r2SCAN gives Al8TbY3 (space group R3m, No. 160) (remark: 4f moments left out) a net spin moment of 0.00 μB per atom.
r²SCAN+rVV10 gives Pb2Pa2O7 (space group Fd-3m) a net spin moment of 0.00 μB per atom.
r2SCAN predicts that KLi6Na2Sb3 (space group Immm, No. 71) has a net spin moment of 0.00 μB per atom.
r²SCAN+rVV10 predicts that CaNPb (space group P4/nmm, No. 129) has a net spin moment of 0.00 μB per atom.
r2SCAN gives Ag12Br15Cu4Sb (space group Fmm2, No. 42) (remark: the magnetic order is undecided) a net spin moment of 0.00 μB per atom.
r²SCAN+rVV10 predicts that Pt4Sn4Te3S (space group R3) has a net spin moment of 0.00 μB per atom.
r²SCAN+rVV10 predicts that Bi2Cs2InZn (space group P3m1, No. 156) has a net spin moment of 0.00 μB per atom.
r2SCAN predicts that Nb9Ni11Sn11 (space group C2, No. 5) has a net spin moment of 0.00 μB per atom.
r2SCAN predicts that LiMg31O32 (space group Pm-3m) has a net spin moment of 0.00 μB per atom.
r²SCAN+rVV10 gives HfPd2Hg2 (space group P4/nmm) a net spin moment of 0.00 μB per atom.
r²SCAN+rVV10 predicts that La2Pb3Rh4 (space group Cmce, No. 64) has a net spin moment of 0.00 μB per atom.
r2SCAN gives O8W3Zn3 (space group P6_3mc, No. 186) a net spin moment of 0.00 μB per atom.
r2SCAN predicts that Hf2Mo4N15Ti10 (space group I4/mmm, No. 139) has a net spin moment of 0.00 μB per atom.
r2SCAN predicts that LuWO4Br (space group P4/nmm) has a net spin moment of 0.00 μB per atom.
r2SCAN gives ordered Sn0.025Ge0.625Si0.35 (space group P-4, No. 81) a net spin moment of 0.00 μB per atom.
PBEsol predicts that Hf2Ni2Sn (space group P4_2/mnm, No. 136) has a net spin moment of 0.00 μB per atom.